bare Mo(110), Mo(CO)6 adsorbed on a full inhibitor layer of pyridine (bound by pyridine → C5H4N* + ½ H2; 4.6 per nm²), less one molecule per cell,, 1.54 nm² cell | rev-vdW-DF2//r2SCAN+rVV10 (remark: not checked against measurements; it binds more strongly between the inhibitors) | molecular ΔE_ads (negative for binding) -0.35 eV
an isolated pair of neutral B and K atoms, lowest electronic state found, spin-unrestricted | scalar-relativistic r2SCAN | expectation value of S² at a separation of 0.7 Å 2.01 | expectation value of S² at a separation of 0.8 Å 2.01 | expectation value of S² at a separation of 0.9 Å 2.01 | expectation value of S² at a separation of 1 Å 2.02 | expectation value of S² at a separation of 1.1 Å 2.02 | expectation value of S² at a separation of 1.2 Å 2.02
amorphous Si3N4 surface with 4.3 NH2 nm⁻² and 4.3 NH nm⁻², reaction [C2H2N3]* + MoO2Cl2 → Cl* + [C2H2N3]MoO2Cl at a full inhibitor layer of 1,2,4-triazole (bound by triazole + NH2* → C2H2N3* + NH3; 3.4 per nm²), less one molecule per cell,, surface cell area 1.16 nm², p = 10 Pa | transition-state theory on rev-vdW-DF2//r2SCAN+rVV10 (remark: not checked against measurements; its edge-sharing tetrahedra may be unusually reactive; one patch of a glass that a learned potential made; the slab has a lower form; with estimated vibrations) | log10 of the rate constant from the adsorbed state in s⁻¹ at 400 °C -7.1
Sr adatom on free-standing 1L 1H-TaS2 with one V_Ta point defect | RPBE on rev-vdW-DF2 geometries (remark: not checked against measurements; a trap on the path costs more to leave; the highest hop lies on one face, not in the crossing) | penetration barrier through the sheet from the landing site 1.05 eV
elemental silicon, interstitial scandium atom, net spin moment: 2 μB for charge +1, 3 μB for charge 0 | HSE06 (remark: the spin is unsure; from an extrapolated curve; such barriers missed their lab check, and real ones can be far lower) | classical barrier to electron trapping by the defect in charge state +1, from configuration-coordinate curves 0.15 eV
transition state of the gas-phase reaction Al(CH3CH(CH3)O)(CH3)2 + SiH(OSiH3)3 → AlH(CH3CH(CH3)O)(CH3) + Si(CH3)(OSiH3)3, singlet path; second reactant: a molecular model of a hydride; surface modeled: silica | ωB97X-D3(BJ) | imaginary frequency magnitude 111 cm^-1 | r_Al–Si (extra reactant–reactant bond) 2.63 angstrom | Mayer bond order of the extra aluminum–silicon bond connecting the two reactant fragments 0.30 | Hirshfeld charge of the first reactant fragment 0.17 e
2H-moly disulfide [P6_3/mmc], bismuth at the molybdenum position | r2SCAN+rVV10 with HSE06 band edges (remark: a charge may not be stable; this method missed its lab check) | upper limit of the stable charge-state range 1 e | q_min (lowest stable charge state) -3 e
one Ti atom on suspended graphene with a C mono-vacancy under 2% tensile biaxial strain | r2SCAN+rVV10 (remark: this method missed its lab check) | binding energy at the global-minimum site with respect to the free atom, positive if bound 8.20 eV | transition-state energy for penetration relative to the free atom -4.70 eV | most favorable site energy measured from bulk titanium -3.33 eV | transition-state energy of through-layer migration, bulk titanium as reference 0.18 eV | energy of the lowest-energy site referenced to the adatom on the pristine sheet -6.49 eV | energy at the top of the pass-through path measured from the adatom state on the pristine monolayer -2.99 eV
HfF4(100) surface with one added formula unit of HfF4, ligand transfer F* + TiCl4 → Cl* + TiFCl3, which hands Cl to the added Hf atom (originally bonded to 6 F), surface unit cell of 1.52 nm² | ωB97M-V//r2SCAN+rVV10 (remark: r2SCAN+rVV10 missed its lab check on barriers; a higher saddle may lie on the way) | activation barrier relative to the adsorbed state 0.16 eV | relative energy of the transition state, with the separated reactants as zero -1.00 eV | reverse activation barrier relative to the adsorbed products 0.06 eV | largest cumulative energy rise from any state to a later one on the reaction and desorption pathway 1.17 eV
amorphous InGaZnO4 (a-InGaZnO4), O atom (bonded to 3 Ga; 3.29 Å from the defect) at an O vacancy (charge 0; the missing O was bonded to 1 In, 2 Ga and 1 Zn; nearest metals Ga at 1.5 Å, Ga at 1.7 Å, Zn at 2.2 Å, In at 2.4 Å and Ga at 3.5 Å) | LAK on r2SCAN geometries (remark: such values missed their lab check; a learned potential made the glass) | C_Q (e²qQ/h) of ¹⁷O 5.14 MHz
one In atom on free-standing monolayer h-BN with a four-atom hole (one N and its three neighbours) whose 6 rim atoms are replaced by O | RPBE on r2SCAN+rVV10 geometries (remark: the same calculation in r2SCAN+rVV10 missed its lab check) | binding energy at the global-minimum site with respect to the free atom, positive if bound 0.00 eV | transition-state energy for penetration relative to the free atom 1.52 eV | energy of the lowest-energy site referenced to the adatom on the pristine sheet -0.10 eV | energy at the top of the pass-through path measured from the adatom state on the pristine monolayer 1.41 eV
amorphous indium gallium zinc oxide with an atomic ratio of In:Ga:Zn = 5:1:6, O atom (bonded to 3 In and 1 Zn; 3.18 Å from the defect) at an O vacancy (charge +2; the missing O was bonded to 1 In, 1 Ga and 2 Zn; nearest metals In at 2.2 Å, Zn at 2.6 Å, Zn at 2.8 Å, Ga at 2.9 Å and Zn at 3.0 Å) | HSE06 on r2SCAN geometries (remark: such values missed their lab check; a learned potential made the glass; the structure isn't a minimum in HSE06) | C_Q (e²qQ/h) of ¹⁷O -2.77 MHz
180° polarization domain wall on (11-20) in wurtzite-structure Al0.833Y0.167N, {11-20} inversion domain boundary, 240 sites, one random draw of the alloy disorder | PBEsol on r2SCAN+rVV10 geometries (remark: not checked against measurements) | wall energy 233 mJ/m² | average Peierls-type barrier for one-step motion of a flat domain wall 220 mJ/m²
Cu(111) (clean surface), reaction Ru(tmm)(CO)3 → Ru(CO)3* + tmm* (Ru(tmm)(CO)3 = tricarbonyl(trimethylenemethane)ruthenium) at a full inhibitor layer of butylphosphonic acid (bound by BuPO3H2 → PC4H10O3* + ½ H2; 5.4 per nm²), 1.48 nm² surface unit cell | rev-vdW-DF2//r2SCAN+rVV10 (remark: not checked against measurements; a surface atom is drawn up, over an unknown barrier; from a constrained structure, not a true saddle; its electronic state is in doubt) | transition-state level, with the zero of energy at the separated reactants 2.95 eV | activation energy from the adsorbed state 3.25 eV | shift of the transition-state energy by the inhibitor, inhibited less uninhibited surface, each at its best site 2.95 eV
aqueous cleavage of the Si-H bond of Si(SiH3)3-H (a cluster model of silicon) by OH⁻ with N(CH3)4⁺, extra explicit H2O: 3, etchant: 1 mol/L, preassociated, mechanism: associative | B3LYP-D4/C-PCM (remark: this method missed its lab check) | Gibbs free energy increase at 25 °C between the two points that define the ωB97M-V barrier 84.4 kJ mol⁻¹
amorphous In-Zn oxide (In:Zn = 1:1), O atom (bonded to 3 In and 1 Zn; 3.65 Å from the defect) at an O vacancy holding one H (charge -1; as H on metal; the missing O was bonded to 4 In; nearest metals In at 1.9 Å, In at 2.1 Å, In at 2.3 Å, In at 2.6 Å and Zn at 3.1 Å) | LAK on r2SCAN geometries (remark: such values missed their lab check; a learned potential made the glass; it may ionize in a larger cell; metals trap two of the electrons, and in HSE06 such forms are almost never as stable as charge +1) | C_Q (e²qQ/h) of ¹⁷O 3.26 MHz